{"formula": "Al₈DyLi₄", "sg": "I4/mmm", "xc": "r²SCAN", "remark": "4f moments left out", "net spin moment [μ_B/atom]": 0.00}